Simulation summary

compound  space group  case  functional  remark  highest zone-center phonon frequency [cm⁻¹]
HfSe2  Pca21, orthorhombic  -  MACE-MPA-0 (machine-learned potential)  without LO-TO splitting  188
ordered GaP0.6As0.4  Cm, monoclinic  at 1 GPa  r²SCAN  without LO-TO splitting  379
HfTiO4  I41md  +3.6% uniaxial strain along [001], other dimensions held  PET-OMat-S+D3(BJ) (machine-learned potential)  without LO-TO splitting  766
SnPtS4  Imma, orthorhombic  -  r²SCAN  without LO-TO splitting  345